First-principles data

Compound, Space group, Case, Functional, Result
Mg2ThS4, Pnma, (100) surface, r2SCAN meta-GGA, surface energy 0.65 J/m2
LaPtCd2, "Cmcm, No. 63", -, r²SCAN+rVV10, formation energy -0.74 eV/atom
Ga7BN8, "Cm, No. 8", -, r2SCAN meta-GGA, magnetic moment 0.00 μB/atom
Gd5IrTe4, "I4/m, No. 87", (110) surface plane, r²SCAN+rVV10, work function 3.34 eV